| crystal | space group | system | theory | result |
|---|---|---|---|---|
| CaMgPH | P63mc | - | LDA | atomic volume 18 A^3/atom |
| potassium oxopentachloromolybdate(V) | I4mm, No. 107 | -2% [100] uniaxial strain | WC | magnetic moment 0.1 μ_B/atom |